DFT results

According to PBEsol on r2SCAN geometries, the O primary knock-on atom (PKA) in InGaZnO4 (Ga/Zn-ordered layered cell with b shortest and c longest, coordinated by 2 Ga and 2 Zn, 182-atom cell at 0 K, launched roughly opposite one of its bonds (≈3° off), 62° off the closest bond direction, 102° to c, missing the O atom 4.2 Å downrange by 1.0 Å, one MD trajectory at 15.7 eV recoil energy) (remark: not checked against measurements; may be off, as a trajectory didn't conserve energy well; may depend on the k-points and the cell's size) has a highest potential energy of any trajectory frame, referenced to the ideal crystal of 10.14 eV.

At the r2SCAN-D4/SMD//B3LYP-D4 level, In-N bond breaking by H2O in the water-solvated In(OH)F(H2O)-NHIn(OH)2(H2O) cluster model of InN (+3 explicit H2O, pure H2O, hydrolysis) (remark: this method missed its lab check; the change with temperature is unreliable; the metal has fewer neighbors than in many solids, so may react far more easily than its film; the metal may hold too few waters; ωB97M-V's barriers on metals are below measured ones; forms with a further bridge, which can be much lower, were left out) shows a log₁₀(k_TST/s⁻¹) per bond (pure H₂O, 80 °C) of 4.0 and a log₁₀(k_TST/s⁻¹) per bond (pure H₂O, 160 °C) of 5.5.

At the HSE06 ΔSCF on r2SCAN geometries level, an O atom (of a hydroxyl; neighbours Ga at 1.95 Å (which has 5 O), Zn at 2.07 Å (5 O); H at 0.976 Å; 0.98 Å from the defect) at an O vacancy holding two H (charge +2; as one H on metal and a hydroxyl; the missing O was bonded to 2 Ga and 1 Zn; nearest metals Ga at 1.5 Å, Zn at 2.4 Å, Ga at 2.5 Å, Zn at 3.1 Å and Zn at 3.3 Å) in amorphous Ga-Zn oxide (Ga:Zn = 1:1) (remark: a learned potential made the glass; without the cell's charged background, about 0.2 eV higher per unit of positive charge) shows a core-electron binding energy shift ΔCEBE of O 1s from the O mean in the defect-free film of 1.24 eV.

According to PBE0-D3(BJ)//ωB97X-D3(BJ), the gas-phase ion-pair formation e⁻ + Pd(OH)(dmap) → Pd(OH)⁻ + dmap⁺ (rearranged) + e⁻ (dmap: 1-dimethylamino-2-propoxo) (remark: not checked against measurements) has a thermochemical threshold at 0 K of 6.16 eV.